Computed values

- diffusion of the O interstitial or interstitialcy along the Σ13 (510)[001] symmetric tilt grain boundary in rock-salt TiN: r2SCAN (remark: not checked against measurements) defect segregation energy, E_seg, from the TiN bulk to the boundary (negative for attraction) -6.13 eV